First-principles data

CuTa2Zr2 (space group I4/mmm, tetragonal) was studied in TM (remark: doubtful: it includes the strain energy of another functional's geometry), where its ΔEf equals 0.00 eV/atom.
Within HSE06 hybrid DFT, Sn3Mo4Sc4Ge (space group I4mm, tetragonal) is found to have a ΔEf of -0.33 eV/atom.
Sn3NiHf2 (space group R-3m, rhombohedral) was studied in DFT-LDA, where its ΔEf equals -0.15 eV/atom.
Ga2B2P3Sb (space group R3m, rhombohedral) was studied in GGA-PBEsol, where its ΔEf equals -0.09 eV/atom.
PdNiPt4Fe6 (space group I4/mmm, tetragonal) was studied in r2SCAN meta-GGA, where its ΔEf equals -0.25 eV/atom.
Sn3Ge2Si3 (space group P3m1, trigonal) was studied in HSE06 hybrid DFT, where its ΔEf equals 0.19 eV/atom.
Within PET-MAD-S 1.6 (machine-learned potential), cubic BiLi3 (space group Fm-3m, cubic) is found to have a ΔEf of -0.64 eV/atom. When it is measured, the formation enthalpy is -232.3 kJ/mol.
rhombohedral CaC6 was studied in PET-OMat-S (machine-learned potential), where its ΔEf equals -0.14 eV/atom.
Within rev-vdW-DF2, SrBaI4 (space group R-3m, rhombohedral) is found to have a ΔEf of -2.08 eV/atom.
Within rVV10, Ga2Se2Te (space group R3m, rhombohedral) is found to have a ΔEf of -0.29 eV/atom.
Within GGA-PBEsol, PtWGe (space group P4/nmm, tetragonal) is found to have a ΔEf of -0.07 eV/atom.
Within vdW-DF, SrGeSSe (space group P4/mmm) is found to have a ΔEf of -1.30 eV/atom.
RbBr2 (space group C2/m) was studied in HSE06 hybrid DFT, where its ΔEf equals -1.33 eV/atom.
Within r2SCAN meta-GGA, MoTiC (space group Cm, monoclinic) is found to have a ΔEf of -0.57 eV/atom.
B2NP (space group P-4m2, tetragonal) was studied in GGA-PBEsol, where its ΔEf equals -0.38 eV/atom.
CsGeF3 (space group R3c, rhombohedral) was studied in SevenNet-0 (machine-learned potential), where its ΔEf equals -2.46 eV/atom.